NbTe2 (R-3c) / r2SCAN+D4 / largest atomic moment: 0.47 μB / magnetisation: 0.00 T / size of the spin polarisation at Fermi level: 0.00 % / lead of parallel spins over the best other order: -14 meV per magnetic atom
(NH4)8IrO4(IO4)7 (P-4) / HSE06+D3 (remark: the magnetic order is undecided) / largest atomic moment: 0.59 μB / magnetisation: 0.03 T
Ni5Sb4O15 (P-3) / r2SCAN / largest atomic moment: 1.64 μB / magnetisation: 0.00 T / size of the spin polarisation at Fermi level: 0.00 % / lead of parallel spins over the best other order: -17 meV per magnetic atom
Li48MoO22N (Pm) / r2SCAN / largest atomic moment: 2.38 μB / magnetisation: 0.00 T / lead of parallel spins over the best other order: -2 meV per magnetic atom
MoZn4In7Sn4Sb15I (P1) / r2SCAN+rVV10 / largest atomic moment: 2.15 μB / magnetisation: 0.00 T / lead of parallel spins over the best other order: -1 meV per magnetic atom
Co3SeS4 (R3m) / r2SCAN / largest atomic moment: 1.94 μB / magnetisation: 0.01 T / size of the spin polarisation at Fermi level: 7 % / lead of parallel spins over the best other order: -26 meV per magnetic atom
Cu3ScO6 (Cmmm) / r2SCAN+U+rVV10 / largest atomic moment: 0.94 μB / magnetisation: 0.00 T / lead of parallel spins over the best other order: -48 meV per magnetic atom
Ba3Ru4O16 (P-4) / r2SCAN (remark: the magnetic order is undecided) / largest atomic moment: 0.78 μB / magnetisation: 0.18 T / size of the spin polarisation at Fermi level: 100 % / lead of parallel spins over the best other order: 0.0 meV per magnetic atom